Calculated properties

When a sheet of Ca2CdI6 (P-31m) (2 layers) is calculated with DFT-LDA, the EA is 4.12 eV.
When tin on the magnesium site (Sn(Mg)) in CaIrO3-type GeMgO3 (1 in 6) is calculated with GGA-PBEsol, the substitution energy is 4.93 eV.
When selenium on the chlorine site (Se(Cl)) (site 1 of 2) in Cl6CsInK2 (R3) (1 in 18) is calculated with DSH, the calculated highest occupied to lowest unoccupied eigenvalue gap is 4.265 eV, the total spin magnetic moment of the cell is 1 Bohr magnetons and the maximum site-projected spin moment is 0.670 Bohr magnetons.
We ran r2SCAN meta-GGA on the (1 1 0) surface plane of Hf5Rh4Zn (P4/mmm) (9.3 Å film) and found that its nearest-neighbor distance averaged over all atoms is 2.712 Å, its geometric slab thickness excluding atomic radii is 7.452 Å and its minimum nearest-neighbour distance is 2.589 Å.
We ran TM on BeHgS2 (Pna21) and found that its calculated minimum vertical band gap is 1.790 eV.
We ran r2SCAN meta-GGA on a sheet of Hf2PtSe3Te3 and found that its a is 3.885 Å, its b lattice parameter is 19.68 Å and its vertical height h between the lowest and highest atoms is 3.618 Å.
When Au6Bi2Ge (P-3m1) is calculated with r2SCAN meta-GGA (remark: doubtful: it includes the strain energy of another functional's geometry), the ΔHf is 0.09 eV per atom.
We ran r2SCAN meta-GGA on a neutral titanium self-interstitial (Ti(i)) in P3Ti4 (I-43d) (28-atom cell) and found that its largest displacement magnitude among host-lattice atoms is 0.356 Å.
When selenium on the oxygen site (Se(O)) in A-site-ordered perovskite CaMn3O12V4 (1 in 24) is calculated with GGA-PBEsol, the substitution energy is 5.56 eV.
We ran r2SCAN meta-GGA on the (10-10) surface plane of HfPo (P63/mmc) (6.4 Å film) and found that its surface formation energy is -0.01 J/m².
When a K substitutional on Ti in tetragonal strontium titanate (I4/mcm, #140) (on 1 of 8 sublattice sites) is calculated with r2SCAN meta-GGA, the a is 5.562 Å, the cell length c is 8.142 Å, the average bond length at the dopant site (6 nearest neighbors) is 2.343 Å and the volume change per atom is 5.707 %.
We ran r2SCAN+D3(BJ)-ATM on antimony on the copper site (Sb(Cu)) in T′-phase CuLa2O4 (1 in 5) (remark: doubtful: the average over energy may be far from the value at the Fermi level itself, and can even change the other way) and found that its DOS within ~0.4 eV of EF is 0.102 states/eV per atom.
When the (1 0 1) surface plane of Cu4La5Zn (P4/mmm) (14.1 Å film) is calculated with r2SCAN meta-GGA, the DOS within ~0.2 eV of EF is 0.799 states/eV per atom.
We ran v2-sregTM on a neutral zirconium self-interstitial (Zr(i)) in As4HfPd4Zr2 (P1) (33-atom cell) and found that its DOS within ~0.4 eV of EF is 0.402 states/eV per atom.
We ran WC on Ni substituting for Al in Y3ZnAl2 (P4/mmm) (1 in 8) and found that its DOS within ~0.4 eV of EF is 0.681 states/eV per atom.
We ran HSE06 hybrid DFT on a neutral hydrogen vacancy (V(H)) (site 2 of 2) in CsF4H4MnO2 (C2/c) (24-atom cell) (remark: doubtful) and found that its calculated width of the largest electronic gap close to EF is 3.352 eV.
When Mo4S2Te3Se3 (Pm) is calculated with PET-OMat-S (machine-learned potential) (remark: doubtful: it includes the strain energy of another functional's geometry), the formation energy referenced to the Pmn21 phases of Mo2STe3 and Mo2SSe3 is 17.28 meV/atom.
We ran EAM (force field) on the (11-20) surface plane of Al2CuNi2 (R3m) (5.3 Å film) and found that its surface formation energy is 1.49 J/m².
We ran HSE06 hybrid DFT on Ba2FeNbO6 (Fm-3m) (remark: not the ground state) and found that its average volume per atom is 13.2 Å^3/atom.
We ran HSE06 hybrid DFT on zirconium on the palladium site (Zr(Pd)) in FeSi-type AlPd (1 in 16) (remark: doubtful) and found that its substitution energy is 2.62 eV.
We ran HSE06 hybrid DFT on the (110) surface of Sc3Pd2 (P4/mmm) (6.9 Å film) and found that its DOS within ~0.2 eV of EF is 0.706 states/eV per atom.
When Ta5Au (Cmmm) is calculated with SevenNet-l3i5 (machine-learned potential), the K0 is 194 GPa.
We ran GGA-PBEsol on Al4Co6TiW (Pmmm) and found that its ΔHf is -0.45 eV per atom.
When a neutral ruthenium vacancy (V(Ru)) (14-fold site) in Hf4Ru5Zn (P4/mmm) (40-atom cell) is calculated with GGA-PBEsol, the DOS within ~0.4 eV of EF is 0.478 states/eV per atom.